Computed values

[r²SCAN] cadmium titanate (space group Pmc2_1, No. 26): energy relative to the Pna21 phase = 0.060 meV per atom